First-principles data

ordered In1.5Al0.5O3 [No. 148], Na at an interstitial site (Na_i) by a hydrogen-like model (on r2SCAN's band mass) (remark: a hydrogen-like estimate) -> donor energy level below the bottom of the conduction band 0.03 eV, distance of the deepest charge transition level from the closer band edge 0.03 eV
Sn3GeO8 [Immm], interstitial I by a hydrogen-like model (on r2SCAN's band mass) (remark: a hydrogen-like estimate) -> donor energy level below the bottom of the conduction band 0.02 eV
Cd2SnSiP4 [I-4], Rh on Si's site by r2SCAN, against HSE06's band edges -> donor energy level below the bottom of the conduction band 1.10 eV, acceptor CTL w.r.t. VBM 1.18 eV, distance of the deepest charge transition level from the closer band edge 0.86 eV
AlF3 [Cmcm], interstitial Co by r2SCAN, against HSE06's band edges -> donor energy level below the bottom of the conduction band 3.06 eV, acceptor CTL w.r.t. VBM 9.62 eV, distance of the deepest charge transition level from the closer band edge 4.02 eV
ordered In0.25Al0.75P [No. 215], Pd at the Al position (Pd_Al) by r2SCAN, against HSE06's band edges -> donor energy level below the bottom of the conduction band 1.75 eV, acceptor CTL w.r.t. VBM 1.16 eV, distance of the deepest charge transition level from the closer band edge 1.16 eV, defect-related photoluminescence (PL) peak energy 1.04 eV, classical barrier for nonradiative carrier capture 1.29 eV
O6 Rh1 Sc3 [No. 148], Ir at the Sc position (Ir_Sc) by r2SCAN, against HSE06's band edges -> donor energy level below the bottom of the conduction band 2.50 eV, acceptor CTL w.r.t. VBM 2.85 eV, distance of the deepest charge transition level from the closer band edge 1.35 eV
Ba1 Bi2 O4 [No. 12], Zn at an interstitial site (Zn_i) by r2SCAN+rVV10, against HSE06's band edges -> donor energy level below the bottom of the conduction band 0.64 eV, distance of the deepest charge transition level from the closer band edge 0.64 eV
ordered In0.25Al0.75As [No. 215], Cr at the Al position (Cr_Al) by r2SCAN, against HSE06's band edges -> donor energy level below the bottom of the conduction band 1.80 eV, acceptor CTL w.r.t. VBM 1.20 eV, distance of the deepest charge transition level from the closer band edge 0.98 eV
Ag3 Ge3 P6 Sn2 [No. 217], Cu at an interstitial site (Cu_i) by a hydrogen-like model (on r2SCAN's band mass) (remark: a hydrogen-like estimate) -> donor energy level below the bottom of the conduction band 0.01 eV, distance of the deepest charge transition level from the closer band edge 0.01 eV
N4 Zr3 [No. 62], F at an interstitial site (F_i) by r2SCAN, against HSE06's band edges -> donor energy level below the bottom of the conduction band 1.13 eV, acceptor CTL w.r.t. VBM 0.85 eV, distance of the deepest charge transition level from the closer band edge 0.85 eV
Ruddlesden–Popper Sr4Ti3O10, Ga at the Ti position (Ga_Ti) by r2SCAN, against HSE06's band edges -> donor energy level below the bottom of the conduction band 3.02 eV, acceptor CTL w.r.t. VBM 0.47 eV, distance of the deepest charge transition level from the closer band edge 0.47 eV
Ga4TiO8 [C2/m], interstitial K by r2SCAN, against HSE06's band edges -> donor energy level below the bottom of the conduction band 0.75 eV, distance of the deepest charge transition level from the closer band edge 0.75 eV